formula & space group & case & functional & frequency of the lowest optical phonon at the zone's centre by r2SCAN (negative if imaginary) [cm⁻¹] & highest phonon at Γ without the LO shift by r2SCAN [cm⁻¹] & lowest phonon among the waves that double the cell (negative if imaginary) by r2SCAN [cm⁻¹] & most imaginary phonon (negative, or 0 if there is none) by r2SCAN [cm⁻¹] & top of the phonon spectrum by r2SCAN [cm⁻¹] & mean phonon frequency by r2SCAN [cm⁻¹] \\
\hline
LiSbSr & P6$_3$/mmc & element: Sr & r2SCAN, harmonic & 80 & 365 & 15 & 0 & 383 & 165 \\